Q: What does HSE06-D3(BJ)//r2SCAN+rVV10 give for the etch step (*Si)SiF3 + HCl(g) → *SiH + SiClF3(g) (HCl breaking the last Si-Si back bond; once the site has reacted with 2 HF) on (111) surface of silicon with one H atop every top-layer Si atom (in-plane supercell area: 1.15 nm2) (remark: not checked against measurements; other bonds change too)?
A: The reaction energy from the separated reactants to the adsorbed products, before desorption is -0.60 eV.

Q: What does unimolecular rate theory on r2SCAN-D4//PBE0-D3(BJ) give for gaseous CH2C(OH)CHCO (10 Pa in 100 Pa of N2) (remark: the same calculation in ωB97M-V missed its lab check on main-group rates; faster routes may be missing; the fastest channel needs a change of spin, so may be far slower; a species has a lower, rearranged form)?
A: The log10(k_max / s⁻¹) for total one-step unimolecular decomposition at 100 °C, with k_max an upper bound is -20.5, the log10(k_max / s⁻¹) for total one-step unimolecular decomposition at 200 °C, with k_max an upper bound is -13.2, the log10(k_max / s⁻¹) for total one-step unimolecular decomposition at 300 °C, with k_max an upper bound is -8.0, the log10(k_max / s⁻¹) for total one-step unimolecular decomposition at 400 °C, with k_max an upper bound is -4.3 and the minimum possible temperature for the overall single-step unimolecular decomposition rate to reach 0.01 s⁻¹ is 485 °C.

Q: What does LAK give for Pd5CdSe in P4/mmm (r2SCAN-relaxed structure)?
A: The average Fermi velocity is 5.11 ×10⁵ m/s.

Task: estimate the RPBE//rev-vdW-DF2 result for the reaction CH3CH2CH2* → CH3CH2CH* + H* on Si-terminated NiSi2(111).
Answer: activation barrier relative to the adsorbed reactant 2.00 eV

Q: What does rev-vdW-DF2//r2SCAN+rVV10 give for the reaction RuO4 → RuO4 (which only trades O with the surface, and is left with no bond to it) on a-SiO2 substrate with 4.1 Si-CH3 sites per square nanometre (1.45 nm² periodic slab model) (remark: r2SCAN+rVV10 missed its lab check on barriers; a lower path may exist; may include the release of crowding strain; one patch of a glass that a learned potential made; the saddle may be that of another motion; the slab may have a lower form)?
A: The saddle-point energy relative to the isolated reactants is 1.99 eV.

Task: estimate the r2SCAN+rVV10 result for a surface O atom (bonded to 2 Hf; 0.2 Å below the surface's top heavy atom; one of 4 alike) of fluorine-terminated m-HfO2(001) with a bridging F density of 7.6 nm⁻² (remark: one of several forms of this termination; the surface is metastable, as it has a lower form).
Answer: min. O-Hf bond distance 1.92 Å and maximum O–Hf bond length 1.96 Å

Q: What does HSE06 give for a vacancy of Ga next to interstitial H in wurtzite GaN in P63mc (charge +1, spin 3/2, about Cs symmetry) (remark: a state with opposed spins is lower; the ground state is unsure)?
A: The spin population summed over all Ga atoms is -0.03 electrons, the spin population summed over all H atoms is 0.04 electrons and the spin population summed over all N atoms is 2.99 electrons.

Task: estimate the optB88-vdW//rev-vdW-DF2 result for the reaction O2* → 2 O* on Ir(111) precovered with 1.9 acac per nm² (1.61 nm² cell, acac: acetylacetonate) (remark: the same calculation in rev-vdW-DF2 missed its lab check on clean surfaces' barriers; the barrier may be too high, as the path starts above the reactants' lowest state; the clean surface's cell may differ in width).
Answer: coverage-induced shift of the transition-state energy from its clean-surface value, both relative to the gas phase -0.11 eV

Q: What does PBE0-D3(BJ)//ωB97X-D3(BJ) give for the product complex of the gas-phase protolysis NiCp2 + HI → NiCpI + CpH (multiplicity = 3) (remark: not checked against measurements)?
A: The enthalpy relative to the separated reactants at 298 K is -49.6 kJ/mol.

Q: What does r2SCAN+rVV10 with HSE06 band edges give for the point defect As_Mo in 3R-molybdenum disulfide (under the most favourable growth conditions for the dopant, Δμ_As = -0.43 eV and Δμ_Mo = -2.97 eV relative to the elemental phases) (remark: the defect may not keep this charge in a larger cell; an unsure finite-size correction; not checked against measurements)?
A: The defect formation energy ΔHD,q (q = -3, EF = EV) is 6.74 eV.

Q: What does rev-vdW-DF2//r2SCAN+rVV10 give for HfCl4 adsorbed on a full inhibitor layer of butanethiol (bound by BuSH + OH* → C4H9S* + H2O; 4.1 per nm²), less one molecule per cell, on OH-terminated a-MoO3 (4.1 OH/nm²) as a model for molybdenum native oxide (1.46 nm² periodic slab model) (remark: not checked against measurements; one patch of a glass that a learned potential made)?
A: The non-dissociative adsorption energy (negative if bound) is -1.12 eV.

Task: estimate the ωB97X-D3(BJ) result for the gas-phase protolysis Ru(C2H5)Cp(CO)2 + CH3OH → Ru(C2H5)(CH3O)(CO)2 + CpH.
Answer: activation entropy ΔS‡ at 298 K and 1 bar for the singlet pathway from isolated reactants -176.9 J/(mol K) and change in zero-point energy on going from the free reactants to the singlet transition state -11.6 kJ/mol

Task: estimate the r²SCAN result for an O atom (bonded to 1 Ga and 2 Zn; 3.93 Å from the defect) at interstitial H (charge +1; as a hydroxyl; nearest metals Zn at 2.4 Å, Zn at 2.4 Å, Zn at 2.6 Å, Zn at 2.8 Å and Zn at 2.8 Å) in amorphous Ga-Zn-O with Ga:Zn = 1:5 (remark: not checked against measurements; a learned potential made the glass; includes a lasting rearrangement of the glass; without the cell's charged background, about 0.2 eV higher per unit of positive charge; with the core hole its sign may differ).
Answer: initial-state O 1s core-level binding energy shift relative to the O average in the defect-free film -0.11 eV and initial-state O 1s core-level shift (CLS) from the same atom's binding energy in the pristine structure 0.07 eV

Q: What does ωB97M-V//ωB97X-D3(BJ) give for the gas-phase dissociation BCl2(NHtBu)⁻ → BCl2 + NHtBu⁻ (remark: not checked against measurements; the ion is at best metastable; a dipole-bound anion wouldn't show in this basis)?
A: The dissociation energy (T = 0 K) is 4.22 eV.

Q: What does ωB97M-V//ωB97X-D3(BJ) give for the gas-phase EI fragmentation Ti(O)H2 + e⁻ → [Ti(O)H]⁺ + H + 2e⁻ (remark: not checked against measurements)?
A: The thermochemical threshold Eth(0 K) is 10.32 eV.

Q: What does r2SCAN-D4//ωB97X-D3(BJ) give for the CF3⁻ + SiF2 fragmentation channel in DEA to gaseous Si(CF3)F2 (remark: not checked against measurements)?
A: The thermochemical threshold Eth(0 K) is 0.06 eV.

Q: What does r2SCAN with HSE06 band edges give for Er on Ge's site in diamond-cubic Ge in Fd-3m (remark: a charge may not be stable; a further charge may be stable; this method missed its lab check)?
A: The most positive stable charge state is 1 e and the lowest thermodynamically stable charge state is -1 e.

Task: estimate the ωB97X-D3(BJ) result for the CoCl2···N2H4 precursor complex on the gas-phase protolysis pathway to Co(NH2NH)Cl + HCl (spin quartet).
Answer: H-Cl bond distance (bond that forms during the reaction) 2.60 Å and H-Cl Mayer bond order (bond formed by the reaction) 0.05

Task: estimate the r2SCAN+rVV10 result for an N atom (bonded to 2 C and Si, and to Ru of the surface; one of 2 alike) of intact adsorbed SiMe2(NMe2)2 on RuAl(110) (clean surface) (surface concentration Γ = 1.00 nm⁻²).
Answer: bonded N–C distance 1.49 Å, bonded N–Si distance 1.81 Å, adsorbate–substrate bond distance d(N–Ru) 2.35 Å and z − z(top heavy atom of the adsorbate-free surface) 2.5 Å

Task: estimate the r2SCAN+rVV10 result for the etch reaction GaF3(s) + 2 HCl(g) → GaFCl2(g) + 2 HF(g) of bulk GaF3 in R-3c.
Answer: overall energy of reaction per atom etched 2.13 eV

Task: estimate the PBEsol ΔSCF on r2SCAN+rVV10 geometries result for a Cl atom (bonded to Nb; one of 5 alike) of intact adsorbed NbCl5 on amorphous Al2O3 with 7.2 OH per nm² (coverage 0.90 per nm²) (remark: its lab check passed, but had no case like this; one small patch, and a learned potential made the glass; the surface is metastable, as it has a lower form).
Answer: Cl 2p3/2 XPS binding energy referred to the vacuum level of the surface before adsorption and calibrated to a single measured peak 204.01 eV

Task: estimate the PBEsol result for the band of the torsion of CH3 bonded to N (the lower in wavenumber of 2 such; 4 modes per cell) at the reacting site after the step Hf(NMe2)4 → Hf(NMe2)3* + NMe2* on pristine Ru(0001) slab (slab model with a cell area of 1.0 nm²) (remark: such values missed their lab check in r2SCAN+rVV10; the product may have lower forms).
Answer: intensity-weighted mean harmonic frequency 338 cm⁻¹

Task: estimate the ωB97M-V//ωB97X-D3(BJ) result for the gas-phase abstraction Ru(PhEt)(chd) + OH → Ru(cyclo[CH2CHCHCHCHCH])(PhEt) + H2O (PhEt: ethylbenzene, chd: 1,3-cyclohexadiene).
Answer: Eckart tunnelling factor κ at 100 °C for the highest TS 1, Eckart tunnelling factor κ at 200 °C for the highest TS 1, Eckart tunnelling factor κ at 300 °C for the highest TS 1 and Eckart tunnelling factor κ at 400 °C for the highest TS 1

Q: What does HSE06 (partly with r2SCAN force constants) + T-matrix and Boltzmann transport give for Er on Si's site in β-Si3N4 in P63/m (charge -1, no free-carrier scattering, 1e20 defects/cm³) (remark: the same calculation in r2SCAN missed its lab check on dopants that give free carriers; the defect's scattering is probably a little low; this method makes the pure crystal's conductivity far too high)?
A: The average rate of phonon scattering by defects at 2 THz from bond-stiffness changes alone is 3.1 ns⁻¹, the average rate of phonon scattering by defects at 3 THz from bond-stiffness changes alone is 42 ns⁻¹, the average rate of phonon scattering by defects at 4 THz from bond-stiffness changes alone is 150 ns⁻¹, the average rate of phonon scattering by defects at 6 THz from bond-stiffness changes alone is 250 ns⁻¹, the average rate of phonon scattering by defects at 8 THz from bond-stiffness changes alone is 190 ns⁻¹ and the average rate of phonon scattering by defects at 12 THz from bond-stiffness changes alone is 130 ns⁻¹.